DFT results

Formula & Space group & Theory & Remark & Net magnetic moment [μB/atom] \\
\hline
Ag18Bi5RhSe18 & #1 & HSEsol & - & 0.00 \\
InTe3 & Cmcm & rev-vdW-DF2 & - & 0.00 \\
Ba16PbCo15O48 & P-1 & r2SCAN+U & the magnetic order is undecided & 0.04 \\
ordered Sn0.125Ge0.875Te & #160 & r2SCAN+rVV10 & - & 0.00 \\